Calculated properties

DFT (PBEsol) gives PtAuAg10 in Cm, #8 (uniaxial [010] strain of +1.6%) a volume per atom of 17 Å³ per atom.